## YBi2 in Pnma
r2SCAN+rVV10 results
formation energy: -0.68 eV/atom

## Sc2Se3 in P-31c
r2SCAN shifted to the HSE06 gap results
n(E ⊥ c) at 589 nm: 3.29
RI at 589 nm (along c): 3.33

## Sc2Rh2Zn in Immm
DFT (r2SCAN) results
atomic volume: 17.3 Å³ per atom

## La2VZnN in P4/mmm
DFT (r2SCAN) results
partial DOS of La 5d states at EF per eV and La atom: 0.72
partial DOS of La 4f states at EF per eV and La atom: 0.079
partial DOS of V 3d states at EF per eV and V atom: 0.39
partial DOS of Zn 3d states at EF per eV and Zn atom: 0.015
partial DOS of N 2p states at EF per eV and N atom: 0.029

## Y4HfAs5 in I4/m
DFT (r2SCAN) results
4d-projected electron count per Y site in the occupied bands: 2.0
5d-projected electron count per Hf site in the occupied bands: 2.8
4s-projected electron count per As site in the occupied bands: 1.5
As 4s-band center vs. EF (occupied states): -11.18 eV
4p-projected electron count per As site in the occupied bands: 3.9
As 4p-band center vs. EF (occupied states): -3.13 eV

## ordered FeGe0.5Si0.5 in P4/mmm
DFT (r2SCAN) results
interband ε2 at 0.5 eV: 30
interband ε2 at 0.75 eV: 16
interband ε2 at 1 eV: 18
interband ε2 at 1.25 eV: 18
interband ε2 at 1.5 eV: 19
interband ε2 at 2 eV: 27

## Y5SiBi2 in Pnma
r2SCAN+rVV10 results
net magnetization: 0.052 T
DOS spin polarization at EF: -11 %

## La6Sb2As3Te in C2/m
r2SCAN+rVV10 results
average Bader volume of La: 23.7 Å^3
average Bader volume of Sb: 43.4 Å^3
average Bader volume of As: 36.7 Å^3
average Bader volume of Te: 42.3 Å^3

## TmMn12 in I-4m2
DFT (r2SCAN) results
partial DOS of Tm 5d states at EF per eV and Tm atom: 0.45
partial DOS of Mn 3d states at EF per eV and Mn atom: 0.26

## MgCu2-type TmPt2
DFT (r2SCAN) results
Pt–Pt nearest-neighbor distance: 2.68 Å
closest Tm–Pt contact distance: 3.14 Å

## BaZn4Sn12 in Im-3
DFT (r2SCAN) results
unscreened intraband plasma energy: 3.76 eV
lowest plasmon energy: 12.70 eV
plasmonic quality factor −ε1/ε2 at 633 nm: 0.48
solar absorptance αs (opaque): 27 %
visible light transmission (VLT) through a 10 nm film: 16 %
⟨ε2^inter⟩ (800–2500 nm): 79

## SrNi2S3 in P41212
DFT (r2SCAN) results
average Sr Bader charge: 1.56 e
average Ni Bader charge: 0.50 e
average S Bader charge: -0.86 e